HSE06 gives orthorhombic PbB<sub>4</sub>O<sub>7</sub> [Pmn2<sub>1</sub>, orthorhombic] a computed electronic band gap of 5.63 eV.